DFT results

Calculations on Ba2Pr2Bi3 (R-3m) with r2SCAN+rVV10 (remark: 4f moments left out; the magnetic order is undecided) yield a site magnetic moment (max.) of 0.06 μ_B, a net magnetization of 0.04 T and an absolute DOS spin polarization at E_F of 45 %.
Calculations on Ba6Hf4O13 (P4/mmm) with DFT-r2SCAN yield a mean surface energy of the equilibrium morphology of 0.65 J/m², a surface area fraction of the dominant form on the equilibrium crystal shape of 60 %, a particle flatness (Wulff model) of 2.69, an elongation of the Wulff shape of 1 and a formation energy of a 5-nanometer particle of -3.295 eV atom⁻¹.